Computed values

Within r²SCAN+U+rVV10, monoclinic PbTiO2 (space group C2/m) is found to have a mean atomic volume of 16.5 Å³ per atom. Within r²SCAN+U, Ti2O3 (space group Cc) is found to have a formation enthalpy of -3.08 eV/atom. In the lab, Ti2O3 (R-3c) shows a formation enthalpy of -1520 kJ/mol (298 K). Within diffusion Monte Carlo on cohesion (with LDA's fixed nodes, against r²SCAN), monoclinic Mg3B6C8 (space group P21/c) is found to have a change in cohesive energy on going from DFT to diffusion QMC of -0.11 eV/atom. Within r2SCAN, orthorhombic Pd5Ag2Si3 (space group Pnma) is found to have a computed VBM–CBM gap of 0.00 eV. Within r2SCAN, triclinic MgNpRuO6 (space group P-1) (remark: the magnetic order is undecided) is found to have a net magnetization of 0.00 μB/atom. Within r2SCAN, monoclinic Y5C (space group C2/m) is found to have a mean atomic volume of 28.8 Å³ per atom. The (001) surface of tetragonal Ag2Cd5SnO8 (space group I4/mmm) was studied in r2SCAN, where its surface energy equals 0.28 J/m². triclinic Mn2Au2O5 (space group P-1) was studied in r²SCAN+U, where its ρ_calc equals 8.64 g/cm3, its formation energy with respect to competing phases equals 34 meV per atom and its electronic DOS g(E_F) equals 0.20 per eV per atom. Within r2SCAN, monoclinic VWNi2 (space group Pm) is found to have a ρ_calc of 11.76 g/cm3, a formation energy with respect to competing phases of 60 meV per atom, an atomisation energy per atom of 5.61 eV/atom and an electronic DOS g(E_F) of 0.67 per eV per atom. tetragonal CuAlSn2P4 (space group I-42m) was studied in r²SCAN+rVV10, where its net magnetization equals 0.00 μB/atom. Within r2SCAN, Pt2CuGe (space group I4/mmm) is found to have a net magnetization of 0.00 μB/atom. rhombohedral Sc3ZrCo3Pd4Sn4 (space group R3m) was studied in PBEsol, where its mean atomic volume equals 17.0 Å³ per atom. monoclinic NiAlTaO6 (space group P2/c) was studied in r²SCAN+U, where its ρ_calc equals 6.69 g/cm3 and its formation energy with respect to competing phases equals 61 meV per atom. Within r2SCAN, BaCd2(AsO4)2 (space group R-3) is found to have a formation enthalpy of -1.79 eV/atom. Mn4GeSe2 (space group P-3m1) was studied in HSE06, where its computed VBM–CBM gap equals 1.43 eV. orthorhombic GdB2C (space group Pbam) (temperature: 300, mass of: Gd, mass: 45.0) was studied in Boltzmann equation in PET-OMat, on a structure that the potential relaxed and DFT didn't, with Gd's mass set to 45, where its phonon ⟨Γ/ω⟩ at 300 K (MLIP, BTE, modified mass for one element) equals 0.42 %, its off-diagonal share of the phonon thermal conductivity at 300 K (BTE, machine-learned force field, mass of one atomic species changed) equals 0.71 %, its four-phonon scattering fraction for heat-carrying phonons at 300 K (BTE, MLIP, one element's mass changed) equals 1.9 % and its mean free path Λ_50 at which the normalized cumulative κ_lat reaches 0.5 (BTE with an ML potential, one element's mass modified, T = 300 K) equals 79.6 nm. Within r²SCAN+rVV10, the (110) surface of monoclinic Ag2BiIO6 (space group C2/m) (remark: may be polar) is found to have a surface energy of 1.06 J/m². tetragonal Y2Sc2ZrP3 (space group I-4m2) was studied in r²SCAN+rVV10, where its computed VBM–CBM gap equals 0.00 eV. tetragonal Tb3Cr3Te4 (space group P4mm) was studied in r2SCAN, where its mean atomic volume equals 24.8 Å³ per atom. Within HSE06, rhombohedral AgPdF3 (space group R-3c) is found to have a computed min. direct gap of 3.48 eV. Within r²SCAN+rVV10, monoclinic MoTeSe (space group Cm) is found to have a mean atomic volume of 23.3 Å³ per atom. monoclinic CuFeVO5 (space group C2/c) was studied in r2SCAN, where its ρ_calc equals 4.46 g/cm3, its formation energy with respect to competing phases equals 37 meV per atom and its atomisation energy per atom equals 5.22 eV/atom. ZnHfRuO6 (space group Pnc2) was studied in r2SCAN (remark: the magnetic order is undecided), where its largest atom-resolved magnetic moment equals 1.26 μB, its magnetization equals 0.23 T, its magnitude of the spin polarisation of the Fermi-level density of states equals 100 % and its magnetic energy difference ΔE = E_other − E_FM (lowest-energy other order) equals 4 meV per magnetic atom. orthorhombic Sr2MnO3 (space group Pca21) was studied in r2SCAN, where its bulk modulus equals 88 GPa. Within r2SCAN, Fe2Co4AlGe (space group P4/mmm) is found to have a mean atomic volume of 11.4 Å³ per atom. Within r2SCAN, tetragonal WFePt2 (space group I4/mmm) is found to have a net magnetization of 0.56 μB/atom. Within r2SCAN, the (001) surface of monoclinic Co7Ge3 (space group C2/m) is found to have an electron work function of 4.68 eV. orthorhombic BaNb2Ni (space group Amm2) was studied in r2SCAN, where its formation enthalpy equals -0.09 eV/atom. orthorhombic ZnSnN2 (space group Pna21) was studied in an optimally tuned hybrid with spin-orbit coupling, where its computed VBM–CBM gap equals 1.26 eV. Within r2SCAN, monoclinic Li3CoFeS4 (space group Cm) is found to have a modulus of elasticity in shear of 18 GPa and a Young's modulus (Y) of 47 GPa. The (114) surface of orthorhombic MnCo3 (space group Immm) was studied in r2SCAN, where its surface energy equals 2.43 J/m². rhombohedral AgGeSb2 (space group R-3m) was studied in r²SCAN+rVV10, where its mean atomic volume equals 25.6 Å³ per atom.